Calculated properties

We ran DFT-PBEsol on Ge$_{3}$Si$_{3}$N$_{8}$ (C2) and found that its theoretical width of the largest electronic gap close to E$_{F}$ is 2.906 eV and its theoretical energy separation between the highest filled and lowest empty states is 2.906 eV. When M'-type LuTaO$_{4}$ is calculated with DFT-PBEsol, the mean separation ⟨d⟩ between lutetium and its 8 closest neighbors is 2.299 Å. We ran DFT-PBE on In2Ga2ScAlN6 (P1) (remark: doubtful: it includes the strain energy of another functional's geometry) and found that its excess enthalpy over a mechanical mixture of P21 InGaAlN$_{3}$ and P21 InGaScN$_{3}$ is 11.95 meV atom⁻¹. We ran DFT-PBEsol on the (110) surface of Rb4HCl3 (P4/mmm) (12.9 Å film) and found that its EA is 0.94 eV. We ran DFT-PBEsol on the (110) surface of Li4NH (I41/a) (3.4 Å film) and found that its EA is 1.46 eV. When Pd$_{6}$GeSi$_{2}$ (10$\bar{1}$0) (P$\bar{6}$2m) (22.7 Å thick) is calculated with r²SCAN+rVV10, the electron work function is 4.75 eV. When Ta$_\text{Hf}$ in HfZrSe$_{2}$Te$_{2}$ (P3m1) (1 out of 4) is calculated with PBE+D3(BJ), the average DOS within approximately ±0.4 eV of the Fermi level is 0.312 states/eV per atom. When As$_\text{O}$ (site 1 of 2) in Mg$_{2}$ZnO$_{3}$ (Immm) (6.67% As substitution) is calculated with r²SCAN+D4, the net magnetic moment of the simulation cell (spin only) is 1 Bohr magnetons and the highest spin moment of any atom is 0.286 Bohr magnetons. We ran PET-OMAD-S+D3(BJ) (machine-learned potential) on Sn$_{3}$GeS$_{7}$Se (P3m1) and found that its VRH shear modulus G is 25.77 GPa, its aggregate Young's modulus Y (VRH) is 65.22 GPa, its second-order elastic constant C$_{11}$ is 129.3 GPa, its second-order elastic constant C$_{12}$ is 42.65 GPa, its second-order elastic constant C$_{13}$ is 23.51 GPa and its second-order elastic constant C$_{33}$ is 44.20 GPa. When Zr$_\text{Ta}^{0}$ in Zr$_{3}$TaC$_{4}$ (R$\bar{3}$m) (32-atom cell, chemical potentials of the pure elements) is calculated with PET-OMat-S (machine-learned potential), the defect formation enthalpy ΔH$_{f}$ is -0.41 eV. We ran DFT-r2SCAN on a neutral Ge vacancy in C54 TiGe2 (Fddd) (36-atom cell) and found that its average outward breathing displacement of the defect's nearest neighbours is -0.054 Å and its maximum host-atom displacement is 0.225 Å. When Co$_{2}$HfSi$_{2}$ (I4/mmm) is calculated with DFT-PBE, the average DOS within approximately ±0.4 eV of the Fermi level is 0.534 states/eV per atom. We ran DFT-HSE06 on In$_{2}$GaAsSb$_{2}$ (11$\bar{2}$0) (P3m1) (4.4 Å thick) and found that its E$_{vac}$ − E$_{VBM}$ is 5.31 eV. When a neutral S vacancy (next to 2 Hf and 1 Ta) in HfZrTa2S8 (P2/m) (24-atom cell) is calculated with PBE+D3(BJ), the average outward breathing displacement of the defect's nearest neighbours is 0.000 Å and the maximum host-atom displacement is 0.044 Å. We ran DFT (LDA) on a 2D form of 1T-CrTe$_{2}$ (3-layer-thick film) and found that its average DOS within approximately ±0.2 eV of the Fermi level is 0.603 states/eV per atom, its spin polarization near the Fermi level is 61.34 % and its highest spin moment of any atom is 2.558 Bohr magnetons. We ran MACE-MPA-0 (machine-learned potential) on ScZnAlO$_{4}$ (11$\bar{2}$0) (R3m) (6.4 Å thick) and found that its surface formation energy is 1.06 J m⁻².